{"compound": "cubic silver palladium phosphide AgPdP", "space_group": "F4̄3m", "method": "DFT-PBEsol", "heat of formation [eV per atom]": -0.08}
{"compound": "Ti2Rh", "space_group": "I4/mmm", "system": "-3.6% biaxial strain in the (001) plane, other dimensions held", "method": "DFT (r2SCAN)", "lowest zone-center optical phonon frequency (negative if imaginary) [cm⁻¹]": 200.6}
{"compound": "monoclinic Zr₂SSe₃", "space_group": "Pm", "method": "HSE06+D3(BJ)", "computed smallest direct gap [eV]": 1.349}
{"compound": "orthorhombic B₂NP", "space_group": "Pmc2₁", "system": "+3.6% biaxial strain parallel to (001)", "method": "DFT (LDA)", "cell volume per atom [A^3/atom]": 9.0}